DFT results

HSE06 predicts that ZrRuCoIn in F-43m (remark: without LO-TO splitting) has a highest phonon wavenumber at q = 0 (without LO–TO splitting) of 217 cm-1. PBEsol+DMFT gives Sc2TiO in P6_3/mmc ((0001) in-plane biaxial strain of -1%) a computed energy gap of 0.00 eV. SevenNet-0 (machine-learned potential) gives BaLa4Y4 in I4/mmm (cell parameters taken from BaEu4Y4) a Hill shear modulus of 5.46 GPa, a Young's modulus (Voigt–Reuss–Hill average) of 15.26 GPa, a C11 of 32.65 GPa, a C12 of 18.82 GPa, a C13 of 21.42 GPa and a C33 of 32.89 GPa. PBEsol predicts that SrAuIn in Pnma (+0.75% biaxial strain in the (001) plane) has an average DOS within approximately ±0.4 eV of the Fermi level of 0.505 states/eV per atom, a strain energy per atom of 0.507 meV atom⁻¹ and a mean in-plane stress σ_∥ (positive = tensile) of 0.416 GPa. MACE-MPA-0 (machine-learned potential) predicts that HgCd3STe3 in R3m has a min. optical phonon freq. at Γ (imag. as negative) of 21.28 cm-1. LAK predicts that CoPtSi4 in P4/mmm has a heat of formation of -0.28 eV/atom. r²SCAN gives MgY2Ag in Amm2 a mass density of 4.896 g/cm^3, a mean nearest-neighbour distance of 3.058 Å, a lattice parameter along the a axis of 4.806 Å, a lattice parameter b of 3.681 Å, a lattice parameter c of 11.88 Å and a smallest separation between any silver atom and another atom of 2.909 Å. r²SCAN predicts that La2Pt8P in Amm2 has a volume per atom of 18.6 Å³/atom. r²SCAN+rVV10 gives MgSn3S2Se2 in R-3m an average DOS within approximately ±0.2 eV of the Fermi level of 0.034 states/eV per atom. As measured, unstrained Kr (solid, Fm-3m) has an electron mass of 0.5 m_e (from Wannier series of methyl iodide impurity, impurity absorption spectra). PBEsol+D3(BJ)+SOC predicts that krypton in Fm-3m ((111) in-plane biaxial strain of +1%) has an effective mass of electrons of 0.53 m_0. vdW-DF gives In3Te4 in R-3m (+3% axial strain in the [0001] direction) a computed energy gap of 0.00 eV. evGW@r²SCAN predicts that 4H-GeC in P63mc (-4.5% uniaxial strain along [0001]) has a computed direct band gap of 3.804 eV. r²SCAN-L predicts that ScAg4Sn in F-43m has a volume per atom of 20.0 Å³/atom. MACE-MPA-0 (machine-learned potential) predicts that Zr3Co2Cu in P4/mmm has a B_0 of 119 GPa. PBEsol gives Zn2AlNO2 in Cmc2_1 a computed direct band gap of 1.783 eV. PBEsol predicts that LaPdPb2 in Cmcm has a volume per atom of 26.6 Å³/atom. r²SCAN+D3(BJ) predicts that C2H9N11O8 in C2/c (pressurized to 1 GPa) has a min. optical phonon freq. at Γ (imag. as negative) of 42.94 cm-1. r²SCAN predicts that Sr3HfSnO7 in I4mm has a mass density of 6.432 g/cm^3, a mean nearest-neighbour distance of 2.173 Å, a lattice parameter along the a axis of 4.088 Å, a lattice parameter c of 20.77 Å and a mean bond length between the Sn site and its 6 nearest neighbours of 2.044 Å. PBEsol gives TiAg2Al in Fm-3m a B_0 of 130 GPa. r²SCAN gives TaW3 in Immm (+1.5% biaxial strain in the (100) plane) an average DOS within approximately ±0.2 eV of the Fermi level of 0.373 states/eV per atom, an average Fermi velocity of 7.504 10⁵ m/s, a strain energy per atom of 11.97 meV atom⁻¹ and a mean in-plane stress σ_∥ (positive = tensile) of 7.648 GPa. r²SCAN gives BaAu5Zn in I-4m2 an average DOS within approximately ±0.2 eV of the Fermi level of 0.346 states/eV per atom. HISS predicts that sodium hexafluoroiridate(IV) in P-31m (pressurized to 7.5 GPa) has a total magnetic moment per atom of 0.11 μ_B/atom. LDA gives Sr8Ir4CoPt3 in R3m an average DOS within approximately ±0.4 eV of the Fermi level of 0.734 states/eV per atom, a spin polarization around the Fermi energy of -19.40 % and a maximum spin magnetic moment on a single atom of 1.282 μ_B. GFN1-xTB (tight binding) gives Ge7C in P-43m a B_0 of 84 GPa.